With r2SCAN, we obtain for a regular As-As bond with added 2 H near the interface of Al2O3 on As-terminated In0.5Ga0.5As(001) (1.2 Å into the In0.5Ga0.5As from interface 1, the upper As-terminated (001) face of In0.5Ga0.5As against Al2O3) (remark: one site in one model; includes a wider rearrangement of the stack; not checked against measurements) a binding energy (positive if bound) relative to 2 separate atoms of interstitial H 9.1 Å into the In0.5Ga0.5As (Fermi level at the VBM of In0.5Ga0.5As) of 1.65 eV and a binding energy (positive if bound) relative to 2 separate atoms of interstitial H 9.1 Å into the In0.5Ga0.5As (Fermi level at mid-gap of In0.5Ga0.5As) of 1.65 eV.